Calculated properties

DFT-LDA predicts that VCo6Ge (P4/mmm) (-1.5% biaxial strain in the (001) plane) has a DOS within ~0.2 eV of E$_F$ of 1.422 states/eV per atom, a spin polarization near E$_F$ of -14.70 % and a largest on-site spin moment of 1.115 μ_B.
r²SCAN gives ordered Pd$_4$Te$_{0.5}$S$_{0.5}$ (P-4) a DOS within ~0.2 eV of E$_F$ of 0.458 states/eV per atom.
SCAN gives cubic Laves phase HfW$_2$ a DOS within ~0.2 eV of E$_F$ of 0.405 states/eV per atom.
HSEsol predicts that Zr$_6$GaSi (P-6m2) has a DOS within ~0.2 eV of E$_F$ of 0.427 states/eV per atom.
GGA-PBEsol predicts that TaCu (Pm-3m) has a DOS within ~0.2 eV of E$_F$ of 0.484 states/eV per atom, an average v$_F$ of 3.535 10⁵ m/s, an isotropic shear modulus μ (Hill approximation) of 39.19 GPa, a Young's modulus E in the Hill approximation of 110.5 GPa, a second-order elastic constant C$_{11}$ of 224.7 GPa and a second-order elastic constant C$_{12}$ of 195.8 GPa.
optB86b-vdW predicts that Ti4VIn3 (I4/mmm) (+1% uniaxial strain along [100]) has a DOS within ~0.2 eV of E$_F$ of 0.650 states/eV per atom.
r²SCAN gives ZrHfSiGe (Pmmm) a DOS within ~0.2 eV of E$_F$ of 0.362 states/eV per atom and an average v$_F$ of 5.026 10⁵ m/s.
r²SCAN gives LiTiPb$_2$O$_6$ (R3) a DOS within ~0.2 eV of E$_F$ of 0.273 states/eV per atom.
DFT-LDA gives ZrCoGa5 (P4/mmm) (on the lattice of LuCoGa5) a DOS within ~0.2 eV of E$_F$ of 0.405 states/eV per atom.
optB88-vdW gives Ta4VMn5 (P4/mmm) (+2% biaxial strain in the (001) plane, other dimensions held) a DOS within ~0.2 eV of E$_F$ of 0.323 states/eV per atom.
r²SCAN+rVV10 gives Ni$_2$Ru$_7$ (Immm) a DOS within ~0.2 eV of E$_F$ of 1.130 states/eV per atom.
GGA-PBEsol predicts that CuGaOTe (P4/nmm) (on the lattice of CuAlOTe) has a DOS within ~0.2 eV of E$_F$ of 0.372 states/eV per atom.
r²SCAN predicts that VWMoMn (P4$_2$/mmc) (under uniaxial strain of -1% in the [001] direction) has a DOS within ~0.2 eV of E$_F$ of 0.367 states/eV per atom, an energy relative to the unstrained structure of 1.875 meV per atom and a uniaxial stress (+ tensile, − compressive) of -4.380 GPa.
GGA-PBEsol predicts that Sr$_2$Rh$_2$GeSi (P4mm) has a DOS within ~0.2 eV of E$_F$ of 0.528 states/eV per atom.
GGA-PBEsol predicts that RuPt$_2$NiAl$_4$ (Cmmm) ((010) in-plane biaxial strain of -2%) has a DOS within ~0.2 eV of E$_F$ of 0.282 states/eV per atom, an energy relative to the unstrained structure of 7.021 meV per atom and a half-trace of the in-plane stress tensor (compression negative) of -4.428 GPa.
r²SCAN gives Ga5N2PAs2 (R3m) a DOS within ~0.2 eV of E$_F$ of 0.052 states/eV per atom.
r²SCAN gives HfV$_3$Al$_2$C$_2$ (P3m1) a DOS within ~0.2 eV of E$_F$ of 0.506 states/eV per atom.
r²SCAN predicts that Zr$_4$NbCN$_4$ (R3m) ((0001) in-plane biaxial strain of +1.2%) (remark: doubtful: the k-mesh, or the interpolation on it, may be too coarse) has a DOS within ~0.2 eV of E$_F$ of 0.319 states/eV per atom.
PBEsol+D3(BJ) gives LiInPb$_2$O$_6$ (P-31m) a DOS within ~0.2 eV of E$_F$ of 0.614 states/eV per atom.
GGA-PBEsol gives HfCrAl$_6$ (P4/mmm) a DOS within ~0.2 eV of E$_F$ of 0.403 states/eV per atom, a spin polarization near E$_F$ of 3.99 %, a largest on-site spin moment of 1.877 μ_B, a magnetocrystalline anisotropy energy (MAE, easy axis positive) of 0.041 meV per atom, a MAE per unit volume (positive for easy-axis anisotropy) of 0.425 MJ/m³ and a M$_{orb}$ for the most magnetic atomic species of -0.005 μ_B.
MS-B86bl predicts that half-Heusler DyAuPb has a DOS within ~0.2 eV of E$_F$ of 2.660 states/eV per atom, an average v$_F$ of 0.592 10⁵ m/s, a spin polarization near E$_F$ of -91.59 % and a largest on-site spin moment of 4.593 μ_B.
DFT-LDA gives WCo$_2$Ni (I-4m2) a DOS within ~0.2 eV of E$_F$ of 1.247 states/eV per atom, an average v$_F$ of 1.707 10⁵ m/s, a spin polarization near E$_F$ of -35.92 % and a largest on-site spin moment of 0.469 μ_B.
HSE gives Pb$_2$Cd$_2$SeTe$_3$ (I4/mmm) (in the Sn$_2$Cd$_2$SeTe$_3$ lattice) a DOS within ~0.2 eV of E$_F$ of 0.139 states/eV per atom.
GGA-PBEsol gives Ni5In2Pb (I4/mmm) a DOS within ~0.2 eV of E$_F$ of 0.626 states/eV per atom, an isotropic shear modulus μ (Hill approximation) of 34.96 GPa, a Young's modulus E in the Hill approximation of 97.14 GPa, a second-order elastic constant C$_{11}$ of 154.0 GPa, a second-order elastic constant C$_{12}$ of 143.8 GPa and a second-order elastic constant C$_{13}$ of 137.7 GPa.